CsUS₃ [Pm-3m] was studied in r²SCAN+rVV10, where its maximum local magnetic moment equals 1.22 Bohr magnetons and its saturation magnetization equals 0.00 T.
Within r2SCAN meta-GGA, RbNaFe₂O₄ [Pc] is found to have a cell volume per atom of 15.7 Å³ per atom.
Within r2SCAN meta-GGA, Ca2Rh5B4 [Fmmm] is found to have a mass per unit volume of 7.07 g/cc, a signed distance to the hull of all other phases (positive above) of 4 meV atom⁻¹ and a N(EF) of 0.38 per eV per atom.
Cs₃(SeO₄)F [P-43m] was studied in r²SCAN+rVV10, where its cell volume per atom equals 23.9 Å³ per atom.
Within r²SCAN+U, Li₁₁Ni₄Te₃O₁₉ [P1] is found to have a mass per unit volume of 4.74 g/cc and a signed distance to the hull of all other phases (positive above) of 43 meV atom⁻¹.
Within r²SCAN+U, VO (vanadium(II) oxide) [Amm2] is found to have a maximum local magnetic moment of 2.15 Bohr magnetons, a saturation magnetization of 0.00 T and a ferromagnetic stabilization energy relative to the lowest competing magnetic order of -450 meV per magnetic atom.
Within DFT (PBE), YPt₂B [I-42d] is found to have a heat of formation of -0.68 eV atom⁻¹.
Within r²SCAN+U, Ni₃V₂O₈ (nickel orthovanadate) [R-3m] is found to have a net magnetization of 0.15 μ_B/atom.
NaZnF₃ (sodium trifluorozincate) [Pnma] was studied in r2SCAN meta-GGA, where its mass per unit volume equals 4.18 g/cc, its signed distance to the hull of all other phases (positive above) equals -28 meV atom⁻¹ and its E_coh equals 3.81 eV atom⁻¹.
CrV₂O₃ [P4/mmm] (spin-unpolarized) was studied in DFT (PBE), where its heat of formation equals -1.78 eV atom⁻¹.
Within HSE06 hybrid DFT, Cu₂HgSCl₂ [C2/m] is found to have a theoretical direct gap Eg^dir of 1.98 eV.
CuSnO3 [P-1] was studied in r2SCAN meta-GGA, where its maximum local magnetic moment equals 0.67 Bohr magnetons, its saturation magnetization equals 0.00 T and its ferromagnetic stabilization energy relative to the lowest competing magnetic order equals -14 meV per magnetic atom.
CsLaRhH₅ [P4/nmm] was studied in r2SCAN meta-GGA, where its cell volume per atom equals 16.7 Å³ per atom.
Within r²SCAN+rVV10, Pb₂HgCl₆ [P-6] is found to have a net magnetization of 0.00 μ_B/atom.
TiCu₄Be [R3m] was studied in r2SCAN meta-GGA, where its B0 equals 159 GPa.
CuFeCl₆ [P2/c] was studied in r²SCAN+U, where its net magnetization equals 0.00 μ_B/atom.